Computed values

* Ti2Ta2Co [I4/mmm], neutral Co-on-Ta antisite, 25-atom cell: PBEsol+DMFT largest lasting moment of a d shell in the paramagnet 0.291 μB, largest instantaneous moment of a d shell 1.625 μB
* Zn4Mg3S7 [Cm], neutral Zn-site vacancy (site 3 of 4), 42-atom cell, from the pure elements: BLYP (remark: doubtful: it includes the strain energy of another functional's geometry) formation energy 4.24 eV
* K2LaBiSe4 [P2/m]: SevenNet-0 (machine-learned potential) volume 32.3 Å³ per atom
* Fe2Ba3O5Br2 [I2_13], N incorporated on the O sublattice (4-fold site), 1 in 10: mBEEF (remark: not the ground state) calculated widest gap near the Fermi level 1.100 eV, calculated gap between filled and empty levels 1.100 eV